Simulation summary

crystal, space group, method, result
triclinic K4BeO3, #2, r2SCAN, electron density of states mass 0.53 m_e; effective density of conduction states at 300 K 9.6e+18 per cm³; distance to the next conduction band 2.11 eV; hole mass 17 m_e; hole density of states mass 15 m_e; effective density of valence states at 300 K 1.4e+21 per cm³
orthorhombic LaNi2Al2, #70, r2SCAN, interband ε2 (3 eV) 10; interband ε2 (5 eV) 8.0